Calculated properties

Mn6S4SeTe in Cm, no. 8
functional: r²SCAN
remark: not the ground state
⟨dNN⟩ (Mn site, 4-fold coordination): 2.520 Å

MgMn2Zn3S2Se4 in Cm, no. 8
functional: r²SCAN
⟨dNN⟩ (Mn site, 4-fold coordination): 2.504 Å

MnVCl4I2 in C2/m
functional: r2SCAN+rVV10
⟨dNN⟩ (Mn site, 4-fold coordination): 2.432 Å

Sr2MnN2O8 in C2/m, no. 12
functional: HSE
⟨dNN⟩ (Mn site, 4-fold coordination): 2.063 Å